Computed values

Task: estimate the r2SCAN+rVV10 result for CuF2 (space group Pnnm).
Answer: shear modulus 24 GPa and Young's modulus 64 GPa

Task: estimate the DFT-r2SCAN result for Mo3ZnSi5 (space group Fdd2).
Answer: shear modulus 134 GPa and Young's modulus 329 GPa

Q: What does DFT-r2SCAN give for monoclinic Pr3IrTe2 (space group C2/m)?
A: The shear modulus is 28 GPa and the Young's modulus is 72 GPa.

Task: estimate the DFT-r2SCAN result for LaFe9Si4 (space group I4/mcm).
Answer: shear modulus 64 GPa and Young's modulus 162 GPa

Task: estimate the r2SCAN+D4 result for trigonal CdP2O6N2H6 (space group P-3).
Answer: shear modulus 25 GPa and Young's modulus 65 GPa

Task: estimate the r2SCAN+U+rVV10 result for monoclinic NbMo3O11 (space group P2_1/m).
Answer: shear modulus 26 GPa and Young's modulus 67 GPa

Q: What does DFT-r2SCAN give for triclinic Rb2TeBrClF4 (space group P-1)?
A: The shear modulus is 6 GPa and the Young's modulus is 16 GPa.

Q: What does r2SCAN+rVV10 give for rhombohedral PdGeTe3 (space group R-3m)?
A: The shear modulus is 22 GPa and the Young's modulus is 55 GPa.

Q: What does r2SCAN+rVV10 give for cubic LaSCl (space group F-43m)?
A: The shear modulus is 24 GPa and the Young's modulus is 65 GPa.

Q: What does DFT-r2SCAN give for Cs2MgBr4 (space group I4/mmm)?
A: The shear modulus is 7 GPa and the Young's modulus is 19 GPa.

Q: What does DFT-r2SCAN give for orthorhombic Pt3Cd7 (space group Imm2)?
A: The shear modulus is 31 GPa and the Young's modulus is 82 GPa.

Task: estimate the r2SCAN+rVV10 result for tetragonal BiAsO4 (space group I4_1/a).
Answer: shear modulus 46 GPa and Young's modulus 125 GPa

Task: estimate the DFT-r2SCAN result for monoclinic Ir2Ga (space group P2/m).
Answer: shear modulus 118 GPa and Young's modulus 309 GPa

Task: estimate the r2SCAN+rVV10 result for rhombohedral HoGeTe3 (space group R-3).
Answer: shear modulus 16 GPa and Young's modulus 39 GPa

Task: estimate the DFT-r2SCAN result for BaNb2O6 (space group P-31m).
Answer: shear modulus 35 GPa and Young's modulus 94 GPa

Task: estimate the DFT-PBEsol result for monoclinic Ce2Mn2C3 (space group C2/m).
Answer: shear modulus 65 GPa and Young's modulus 171 GPa

Q: What does r2SCAN+rVV10 give for monoclinic NiTiF8 (space group C2/m)?
A: The shear modulus is 27 GPa and the Young's modulus is 66 GPa.

Task: estimate the DFT-r2SCAN result for Mn9Cu2Al5 (space group P4mm).
Answer: shear modulus 68 GPa and Young's modulus 157 GPa

Task: estimate the DFT-r2SCAN result for La17GdO24Cl6 (space group P1).
Answer: shear modulus 19 GPa and Young's modulus 52 GPa

Task: estimate the DFT-r2SCAN result for trigonal Tm2GaSiSe4 (space group P-3m1).
Answer: shear modulus 14 GPa and Young's modulus 35 GPa

Task: estimate the r2SCAN+U result for triclinic Cs3GaNb4W4O24 (space group P1).
Answer: shear modulus 53 GPa and Young's modulus 135 GPa

Q: What does DFT-r2SCAN give for rhombohedral ErCuO2 (space group R-3m)?
A: The shear modulus is 38 GPa and the Young's modulus is 106 GPa.

Q: What does DFT-r2SCAN give for tetragonal Nb4WC5 (space group I4/m)?
A: The shear modulus is 211 GPa and the Young's modulus is 521 GPa.

Task: estimate the DFT-r2SCAN result for NbMnCo2Sb2 (space group I-42d).
Answer: shear modulus 72 GPa and Young's modulus 184 GPa

Task: estimate the DFT-r2SCAN result for WP (space group P-6m2).
Answer: shear modulus 156 GPa and Young's modulus 388 GPa

Task: estimate the DFT-r2SCAN result for tetragonal FeAlN (space group P4/nmm).
Answer: shear modulus 107 GPa and Young's modulus 272 GPa

Task: estimate the DFT-r2SCAN result for orthorhombic RbTaTeO6 (space group Imma).
Answer: shear modulus 94 GPa and Young's modulus 226 GPa

Task: estimate the DFT-r2SCAN result for MgIn14TcO24 (space group P1).
Answer: shear modulus 66 GPa and Young's modulus 175 GPa

Q: What does DFT-r2SCAN give for YHf2N2 (space group R-3m)?
A: The shear modulus is 127 GPa and the Young's modulus is 309 GPa.

Q: What does DFT-r2SCAN give for trigonal YThO3I (space group P-3m1)?
A: The shear modulus is 24 GPa and the Young's modulus is 59 GPa.

Task: estimate the DFT-r2SCAN result for tetragonal Cu4Si5O12 (space group I-4).
Answer: shear modulus 10 GPa and Young's modulus 27 GPa

Task: estimate the DFT-PBEsol result for Hf7Ge8 (space group P21).
Answer: shear modulus 60 GPa and Young's modulus 154 GPa